Crystal, Symmetry, System, Method, Result, lab value
LiMg₂Ni₂Sb₂, "R3m, rhombohedral", -, r2SCAN, crystallographic density Dx 5.40 g/cm^3; decomposition energy ΔEd (compound minus competing phases) 185 meV per atom; atomization energy per atom 3.08 eV atom⁻¹; DOS(EF) 0.30 per eV per atom, -
Sc₂TlC, "R3m, rhombohedral", -, PBEsol, crystallographic density Dx 7.01 g/cm^3; DOS(EF) 0.65 per eV per atom, -
WTeO₅, "P2₁, monoclinic", no spin, r2SCAN+rVV10, crystallographic density Dx 6.35 g/cm^3; atomization energy per atom 5.38 eV atom⁻¹, -
LiPt₂Pb₃, "R3m, rhombohedral", -, r2SCAN, crystallographic density Dx 11.99 g/cm^3; decomposition energy ΔEd (compound minus competing phases) -8 meV per atom; atomization energy per atom 3.92 eV atom⁻¹; DOS(EF) 0.44 per eV per atom, -
TiNF, I41md, -, r2SCAN+rVV10, crystallographic density Dx 3.65 g/cm^3; decomposition energy ΔEd (compound minus competing phases) 186 meV per atom; atomization energy per atom 5.92 eV atom⁻¹, -
Ca₂PtZn, "Fm-3m, cubic", -, r2SCAN, crystallographic density Dx 6.41 g/cm^3; atomization energy per atom 3.41 eV atom⁻¹; DOS(EF) 0.658 per eV per atom, -
BeP2O4F4, C2/c, -, r2SCAN, crystallographic density Dx 2.37 g/cm^3; decomposition energy ΔEd (compound minus competing phases) -37 meV per atom; atomization energy per atom 5.07 eV atom⁻¹, -
Nb₂Te₆I, "P2₁/c, monoclinic", -, r2SCAN+rVV10, crystallographic density Dx 6.37 g/cm^3; decomposition energy ΔEd (compound minus competing phases) -4 meV per atom; atomization energy per atom 3.79 eV atom⁻¹, -
KNa(N₃)₂, "Cmme, orthorhombic", -, r2SCAN, crystallographic density Dx 2.11 g/cm^3; decomposition energy ΔEd (compound minus competing phases) 22 meV per atom; atomization energy per atom 3.97 eV atom⁻¹, -
Ta₂NbMoAs₄, "Pmm2, orthorhombic", -, rev-vdW-DF2, crystallographic density Dx 10.33 g/cm^3; decomposition energy ΔEd (compound minus competing phases) 23 meV per atom; DOS(EF) 0.38 per eV per atom, -
K3VO(CO3)(O2)2, Cm, -, r2SCAN, crystallographic density Dx 2.66 g/cm^3; decomposition energy ΔEd (compound minus competing phases) 56 meV per atom; atomization energy per atom 4.70 eV atom⁻¹, -
CsBaBi, "P6₃/mmc, hexagonal", -, r2SCAN+rVV10, crystallographic density Dx 6.15 g/cm^3; decomposition energy ΔEd (compound minus competing phases) -43 meV per atom; atomization energy per atom 2.79 eV atom⁻¹, -
α-MoO₃, -, -, r2SCAN, crystallographic density Dx 4.60 g/cm^3; atomization energy per atom 5.58 eV atom⁻¹, "density 4.69 g/cm³ (298 K), cohesive energy 5.5367 eV per atom (rhombic, 0 K)"
NaNbTe₂, "P-6m2, hexagonal", -, r2SCAN+rVV10, crystallographic density Dx 6.10 g/cm^3; atomization energy per atom 3.98 eV atom⁻¹, -
CsBa₂Nb₃O₁₀, "P4/mmm, tetragonal", -, r2SCAN, crystallographic density Dx 5.63 g/cm^3; decomposition energy ΔEd (compound minus competing phases) -9 meV per atom; atomization energy per atom 6.33 eV atom⁻¹, -
MgPd2Cu, I4/mmm, -, r2SCAN, crystallographic density Dx 8.80 g/cm^3; decomposition energy ΔEd (compound minus competing phases) -11 meV per atom; atomization energy per atom 3.93 eV atom⁻¹; DOS(EF) 0.22 per eV per atom, -